Calculated properties

formula & space group & case & functional & remark & result \\
\hline
HfO$_{2}$ (amorphous, 6.7 surface F per nm²) & - & C atom (bonded to 3 H and Al, and to Hf of the surface) of intact adsorbed AlMe3, θ = 0.84 nm⁻² & r2SCAN on r2SCAN+rVV10 geometries & one small patch, and a learned potential made the glass; the surface is metastable, as it has a lower form & Bader charge of C (ground state) -0.78 e; Bader charge of C (with the core hole, counting its charge) -1.38 e; adsorbate's gain of Bader electrons with the core hole (which overstates the charge transfer) 0.15 \\
otherwise H-covered Si(001) with a (2×1) reconstruction & - & reaction Al(CH3)3(g) → Al(CH3)2* + CH3* (dissociative adsorption) at neighbouring atoms of two dimers in one row (bare Si and bare Si), 2.36 nm² supercell & RPBE//r2SCAN+rVV10 & not checked against measurements & reaction energy (from the separated reactants to the product) -2.00 eV \\
O-terminated TiN(111) (1 ML of O on the sites of the next N layer, with H on one third of the O atoms) & - & F atom (bonded to Ti of the surface) of reacted ClF3 (split into Cl (on Ti), 2 × F (on Ti) and HF (with H from the slab, with no bond to the surface)), θ = 1.08 nm⁻² & RPBE ΔSCF on r2SCAN+rVV10 geometries & not checked against measurements; an idealized termination; other products may be lower & core-level F 1s binding-energy shift (relative to F bonded to Cl in gaseous ClF3, a mean over 3 such atoms, after adding the adsorbate-free surface's work function) -5.88 eV \\
Ti5Si3 & P63/mcm & Zr on Si's site, rich limits set by the pure elements or spontaneous vacancies, ignoring other compounds & PBEsol on r2SCAN geometries & not checked against measurements & solution energy (Ti-rich, Zr from bulk Zr) 1.86 eV; solution energy (Si-rich, Zr from bulk Zr) 4.10 eV \\
V_As–H complex near the Al$_{2}$O$_{3}$/cation-terminated In$_{0.5}$Ga$_{0.5}$As(001) interface & - & 7.9 Å from interface 1 into the In$_{0.5}$Ga$_{0.5}$As, whose upper (001) face is cation-terminated and abuts Al$_{2}$O$_{3}$ & HSE06 & one site in one model; not checked against measurements & binding energy (positive if bound) relative to interstitial H 7.3 Å into the In0.5Ga0.5As (Fermi level at the VBM of In0.5Ga0.5As) 0.71 eV; binding energy (positive if bound) relative to interstitial H 7.3 Å into the In0.5Ga0.5As (Fermi level at mid-gap of In0.5Ga0.5As) 0.98 eV; binding energy (positive if bound) relative to interstitial H 7.3 Å into the In0.5Ga0.5As (Fermi level at the CBM of In0.5Ga0.5As) 1.50 eV \\
InAlP2 (P-4m2) with Te on 1.56% of the P sites (3.4×10²⁰ cm⁻³) & - & ordered alloy, periodic array of neutral dopants, at the undoped r2SCAN lattice, no spin-orbit coupling & r2SCAN & not checked against measurements & number of free electrons per dopant 1 \\
aluminum substituting for silicon at the Σ3 (112)[1$\bar{1}$0] symmetric tilt grain boundary in fluorite CoSi$_{2}$ & - & solute at the most compressed Si site of the GB, 1 atom per 1.04 nm² & r2SCAN & not checked against measurements & segregation energy from a substitutional site in bulk CoSi2 (negative if bound) -0.26 eV \\
C adatom over second-layer C, dangling bond backed by three Si, near the nitrogen-treated SiO$_{2}$ interface on polar 4H-SiC & - & 0.5 Å into the amorphous SiO2 from interface 1, the Si face, (0001), of 4H-SiC against nitrided SiO2, total charge +1, reaction: C-H → bare C + H in a nearby bond & r2SCAN & one path at one site in one model; a route with other bond changes is lower; the bonds that change differ from those named; an end point may not be fully relaxed; more than one step, with one saddle converged; the path dips below its end; only H's modes are counted; the same calculation in HSE06 missed its lab check & zero-point correction to the forward barrier (with hydrogen) -0.155 eV; zero-point correction to the forward barrier (with deuterium) -0.109 eV; zero-point correction to the reverse barrier (with hydrogen) -0.176 eV; zero-point correction to the reverse barrier (with deuterium) -0.124 eV; zero-point correction to the reaction energy (with hydrogen) 0.021 eV; zero-point correction to the reaction energy (with deuterium) 0.015 eV \\
OH-terminated amorphous SiO$_{2}$ (4.1 OH nm⁻²) & - & band of the Si-O stretch of OH bonded to Si (mixed with the motion of the slab's own bonds; one mode per cell) at the reacting site before the step O-H* + O-Hf(OMe)3* → (O)2Hf(OMe)2* + MeOH (earlier: Hf(OMe)4 monomer binds at O-H and loses OMe as MeOH), 1.5 nm² surface cell & rev-vdW-DF2 & such values missed their lab check in r2SCAN+rVV10; one small patch, and a learned potential made the glass & harmonic wavenumber 932 cm-1 \\
zirconium(IV) silicate & I4$_{1}$/amd, no. 141 & La–vacancy defect pair (LaZr–VO), charge 0, spin 1/2, about Cs symmetry, nucleus: Zr with 7 O at 2.06 to 2.26 Å, 3.17 Å from the atom with the most spin & DD-PBE0 on HSE06 geometries & this charge is never the stable one; the isotropic part lacks core polarization & axial ⁹¹Zr hyperfine coupling b (A∥ = a + 2b) -2.74 MHz \\
4H-carborundum & - & Ru interstitial (Ru$_{\mathrm{i}}$), spin magnetic moments of 1 and 0 μB in charge states +1 and 0, respectively, metastable in charge state +1 & HSE06 + one-dimensional multiphonon theory & one charge is never the lowest (negative U); from an extrapolated curve; other routes probably dominate; depends on where the coupling is taken; such values missed their lab check badly, and real capture can be far faster & direct multiphonon capture cross-section at 300 K (hole capture at charge 0) 1.6e-20 cm²; direct multiphonon capture cross-section at 150 K (hole capture at charge 0) 1.4e-20 cm²; direct multiphonon capture cross-section at 450 K (hole capture at charge 0) 3e-20 cm²; direct multiphonon capture coefficient at 300 K (hole capture at charge 0) 1.5e-13 cm³/s; activation energy of the capture cross-section near 300 K (hole capture at charge 0) 0.02 eV \\
hydrogenated a-SiC containing 42 atom % H (Si$_{40}$C$_{44}$H$_{60}$ supercell) & - & reaction Si-H + HBr → Si-Br + H2 of one molecule with one Si-H bond, for a single site chosen for its low-energy product, bond length 1.49 Å, the Si under attack bound to 1 H and 3 C and the departing H to 1 Si & transition-state theory on r2SCAN+rVV10 & not checked against measurements; the glass is a bond-switching model; no tunnelling or back reaction & log10 of the prefactor in s⁻¹ (including the zero-point term, 25 °C) 13.1; log10 of the rate constant in s⁻¹ (once the molecule is beside the bond, 400 °C) 9.8; log10 of the rate per bond in s⁻¹ (in equilibrium with the gas at 1 bar, 400 °C) 0.0; log10 of the prefactor in s⁻¹ (including the zero-point term, 400 °C) 13.1; log10 of the rate constant in s⁻¹ (once the molecule is beside the bond, 900 °C) 11.2; log10 of the rate per bond in s⁻¹ (in equilibrium with the gas at 1 bar, 900 °C) 2.5 \\
amorphous HfO2 between Ti3AlC(001) electrodes & - & added O atom (bonded to 1 Al at 1.85 Å, 1 Hf at 2.02 Å and 2 Ti at 2.22 to 2.36 Å; 1.2 Å outside the electrode's outer plane) at interstitial O (1.2 Å outside the electrode's outer plane) in a stack & r2SCAN ΔSCF & atoms' shifts narrowly missed their lab check; one small model of the interface; includes a wider rearrangement of the stack; the stack's own moments are left out; the oxide's binding energies are probably too high & core-level O 1s binding energy (from the Fermi level, calibrated to one measured line) 530.98 eV \\
delafossite platinum cobalt oxide & - & - & RPBE + Boltzmann transport & the same calculation in r2SCAN missed its lab check & phonon-limited resistivity at 373 K (along a) 4.10 μΩ cm; phonon-limited resistivity at 373 K (along c) 939 μΩ cm; phonon-limited resistivity at 373 K (averaged over directions) 6.14 μΩ cm \\
single H$_{2}$S molecule on free-standing monolayer hexagonal BN with a ten-atom hole made of two fused rings, each of the 8 atoms at its rim capped by one H & - & in its physisorption well on the upper side, the relaxed defect's two sides differing and one being called the upper & r2SCAN+rVV10 & - & height of its centre of mass above the sheet's mid-plane 1.99 Å; lateral distance of its centre of mass from the defect's centre 0.23 Å; angle between the line from the molecule's S to the mean of its H and the normal that points away from the sheet 65 degrees; Bader charge of the molecule 0.02 e; shortest distance from the molecule's H to the sheet's H 2.58 Å; shortest distance from the molecule's S to the sheet's H 2.90 Å \\
gas-phase ligand exchange Ta((CH3)3CN)(N(CH3)2)3 + SiH(CH3)3 → TaH((CH3)3CN)(N(CH3)2)2 + Si(CH3)3(N(CH3)2) & - & - & r2SCAN-D4//ωB97X-D3(BJ) & not checked against measurements & activation enthalpy at 298 K (from separated reactants, singlet path) 46.3 kJ/mol \\
gaseous NbCl4(NHtBu) & - & name: (tert-butylamido)tetrachloroniobium & ωB97X-D3(BJ) & - & Hirshfeld charge on the Nb atom 0.77 e; least positive Hirshfeld charge on one Cl atom -0.22 e; most positive Hirshfeld charge on one Cl atom -0.18 e; Hirshfeld charge on the tert-butylamido ligand 0.06 e \\
H interstitial near SiO$_{2}$/Si(001) with 1.5% biaxial tension & - & 1.2 Å into the amorphous SiO2 from interface 1, bonded to 1 Si at charge +1, bonded to 1 H at charge -1, Fermi level at the VBM of Si, against H2 molecules & HISS & one site in one model; includes a wider rearrangement of the stack; not checked against measurements & formation energy (charge +1) -0.28 eV \\
amorphous LaAlO3 & - & one Ne atom, at one cell's bottleneck, in a ring of 2 Al, 2 La and 4 O atoms, centred 1.35 Å from the nearest atom of the undisturbed glass, closest contact Ne to O 2.32 Å & rev-vdW-DF2 on r2SCAN+rVV10 geometries & not checked against measurements; a learned potential made the glass; bonds of the glass change; the top is approximate, as no saddle converged & barrier to permeation (highest point of the easiest path through the glass, relative to the free gas) 2.19 eV; barrier to diffusion (highest point of the easiest path through the glass, relative to the lowest site) 1.74 eV \\
P-4m2 GaAlAs$_{2}$ with 6.8×10²⁰ C atoms/cm³ occupying 6.25% of the Ga positions & - & atomically ordered alloy, neutral dopants on a regular lattice, r2SCAN cell of the dopant-free crystal, SOC off & LAK on r2SCAN geometries & not checked against measurements & computed mean energy of the majority-spin impurity band in the gap (above the valence band edge) 1.19 eV; computed bottom of the majority-spin impurity band in the gap (above the valence band edge) 0.73 eV; computed top of the majority-spin impurity band in the gap (above the valence band edge) 1.32 eV; filling of the majority-spin impurity band in the gap 89 %; share on C of the majority-spin impurity band in the gap 21 %; share on C's neighbors of the majority-spin impurity band in the gap 37 % \\
amorphous InGaZnO_x (In/Ga/Zn molar ratio 2/1/1) & - & O atom (neighbours Ga at 1.83 Å (which has 4 O), Zn at 1.94 Å (4 O), In at 2.11 Å (5 O); 3.02 Å from the defect) at an O vacancy (charge +2; the missing O was bonded to 1 In, 2 Ga and 1 Zn; nearest metals Ga at 2.1 Å, Ga at 2.3 Å, In at 2.7 Å, Ga at 3.0 Å and Zn at 3.0 Å) & r2SCAN with half a core hole & such values missed their lab check; a learned potential made the glass; includes a lasting rearrangement of the glass & shift of the onset of the O K-edge absorption (relative to the same atom without the defect) -0.22 eV; shift of the centroid of the O K-edge absorption (relative to the same atom without the defect) -0.02 eV \\
NaCl-type Al$_{0.75}$Sc$_{0.25}$N with 4.17% Mg and 4.17% Hf substitution on the cation sublattice & - & fully relaxed Al$_{32}$Sc$_{12}$Hf$_{2}$Mg$_{2}$N$_{48}$ supercell, one special quasi-random structure & r2SCAN+rVV10 & - & effective coordination number of Al 5.9; mean bond length of Al 2.067 Å; effective coordination number of Sc 5.9; mean bond length of Sc 2.162 Å; effective coordination number of Mg 5.9; mean bond length of Mg 2.174 Å \\
GaN(10$\bar{1}$0) with one NH$_{2}$ on each top Ga and one H on each top N, after adsorption of 4.1 HCl per nm² & - & 0.99 nm² supercell & r2SCAN+rVV10 & - & number of broken back bonds in the cell 0 \\
solution-phase reaction [Ge(C$_{3}$H$_{2}$O$_{4}$)(OH)$_{3}$(H$_{2}$O)]⁻ + C$_{3}$H$_{4}$O$_{4}$ ⇌ [Ge(C$_{3}$H$_{2}$O$_{4}$)$_{2}$(OH)(H$_{2}$O)]⁻ + 2 H$_{2}$O in water & - & ligand, in any protonation state: malonate & ωB97M-V/C-PCM//B3LYP-D4 with no outer waters & not checked against measurements, and ωB97M-V/SMD's mean absolute error on binding constants is 9.3 log units & log10 of the equilibrium constant at 25 °C 5.8 \\